Simulation summary

We ran DFT (r2SCAN) on H_i at the Σ3 (111)[1-10] STGB in CsCl-type IrAl (most stable site, one solute atom per 0.62 nm²) and found that its shortest H-Ir distance from the solute is 1.77 Å, its shortest H-Al distance from the solute is 2.25 Å, its Bader charge of the H solute is -0.30 e and its Voronoi volume of the H solute is 10.2 Å³.